Computed values

Crystal	Case	Functional	Remark	Electrostatic potential step Δφ at 2 V/nm [mV]
a 3-layer stack of MoS2 in AbA BcB AbA stacking	sites lettered from the bottom, anions in capitals, in an applied vertical field D/ε0, positive upward, atoms held fixed, steps are vacuum above minus below, without the applied field's own drop	rev-vdW-DF2	not checked against measurements	3137.7
3L WSe$_{2}$ (AbA-BcB-CaC)	site letters run upward, anions uppercase, external field D/ε0 measured along the upward normal, nuclei fixed, step = V$_{above}$ − V$_{below}$ in vacuum once the external field's own potential is taken out	LDA	not checked against measurements	3240.3